Crystal  Symmetry  System  Functional  Remark  Result
SrAl2P2  No. 194  at T = 300 K  r2SCAN  -  frequency below which phonons contribute 50% of κL in 100 nm grains 120 cm⁻¹; frequency below which phonons contribute 90% of κL in 100 nm grains 268 cm⁻¹
ferroelectric SrBi2Nb2O9  -  electrons  r²SCAN + SOC  -  900 K Seebeck coefficient when doped to 1e+18 carriers per cubic centimeter -676 μV K⁻¹; 900 K Seebeck coefficient when doped to 1e+19 carriers per cubic centimeter -478 μV K⁻¹; 900 K Seebeck coefficient when doped to 1e+20 carriers per cubic centimeter -280 μV K⁻¹; 900 K Seebeck coefficient when doped to 1e+21 carriers per cubic centimeter -98 μV K⁻¹
Cs4PbCl6  R-3c  electrons  HSE06 + SOC  The electrons are so heavy that they may hop rather than move in bands, which the calculation assumes  600 K Seebeck coefficient when doped to 1e+18 carriers per cubic centimeter -717 μV K⁻¹; 600 K Seebeck coefficient when doped to 1e+19 carriers per cubic centimeter -518 μV K⁻¹; 600 K Seebeck coefficient when doped to 1e+20 carriers per cubic centimeter -318 μV K⁻¹; 600 K Seebeck coefficient when doped to 1e+21 carriers per cubic centimeter -107 μV K⁻¹
LuCrO3  Pnma  -  r²SCAN+U and HSE06  -  highest polar longitudinal optical phonon frequency 735 cm⁻¹